{"compound": "InGaAlP₃", "space_group": "P3m1", "method": "r²SCAN", "calculated band gap Eg [eV]": 1.51}
{"compound": "FeGa4", "space_group": "Im-3m", "method": "PBE+rVV10L", "remark": "doubtful", "cell volume per atom [Å³/atom]": 16.9}
{"compound": "Ti₂TaNbB₈", "space_group": "Pmmm", "system": "under biaxial strain of +1.5% in the (100) plane", "method": "PBEsol", "DOS within ~0.4 eV of EF [states/eV per atom]": 0.259, "E_strain [meV/atom]": 7.723, "half-trace of the in-plane stress tensor (compression negative) [GPa]": 9.400}
{"compound": "NbTaSi2", "space_group": "Cmmm", "method": "PBE", "remark": "doubtful", "DOS within ~0.2 eV of EF [states/eV per atom]": 0.453}